Simulation summary

| Formula | Space group | Theory | Field gradient Vzz at Bi [10²¹ V/m²] | Asymmetry η of the gradient at Bi | Frequency of ²⁰⁹Bi's highest NQR line [MHz] |
|---|---|---|---|---|---|
| CaBi | P63/mmc, no. 194 | r2SCAN | 97.47 | 0.00 | 165.8 |
| NaCa2Bi3 | P-62m, no. 189 | r2SCAN | 90.47 | 0.28 | 152.9 |